DD-PBE0 on HSE06 geometries run on MgO in Fm-3m, vacancy of Mg next to a vacancy of O, charge -1, spin 1/2, about C4v symmetry, nucleus: Mg with 5 O at 2.02 to 2.14 Å, 3.12 Å from the atom with the most spin, mean of 4 alike finished: ²⁵Mg quadrupolar coupling constant CQ = 7.69 MHz, Voronoi spin population of the atom = 0.142 electrons